Calculated properties

The mean spectrum of 8 random O atoms in amorphous indium zinc oxide with an atomic In:Zn ratio of 1:2 (defect-free quenched configuration #7, spectral broadening 1 eV, measured ZnO peak used as the energy calibration standard) was studied in r2SCAN with a full core hole (remark: such values missed their lab check; a learned potential made the glass), where its oxygen K-edge photoabsorption onset (defined by σ reaching 0.25 Mb) equals 531.72 eV, its center of gravity of the O K-edge absorption from 528 to 548 eV equals 538.37 eV, its E_peak (O K-edge XAS, peak 1 of 2) equals 534.1 eV and its position of the 2nd of 2 oxygen K-edge absorption peaks equals 537.5 eV. TiO2-terminated tetragonal SrTiO3 (001), originally clean, after adsorbing 0.8 HBr per square nanometre (cell area 1.21 nm²) was studied in HSE06//r2SCAN+rVV10, where its modification-induced vacuum level shift, measured against the potential deep inside the slab equals 0.70 eV. an isolated slab with 6 metal-atom layers built from bulk P21/c ZrO2 in the (-111) orientation (with 2 H2O taken up on each face, doped with 2 N for O and 1 O vacancy per 44 Å² cell, dopants in the outermost cation layer) was studied in LDA on r2SCAN+rVV10 geometries (remark: not checked against measurements; sensitive to the arrangement of H), where its doping-induced change in the vacuum level difference (dopant-side surface minus opposite surface) equals -0.84 eV. Within r2SCAN + T-matrix, a substitutional Ga impurity at the Be site (Ga_Be) in wurtzite BeO (P63mc, #186) (in the q = -1 charge state) (remark: not checked against measurements; the defect's scattering is probably a little low; a charged defect's resonance can depend on the cell's size) is found to have a lowest resonance frequency of phonon scattering from scattering phase shifts, sharp and broad resonances alike of 3.2 THz.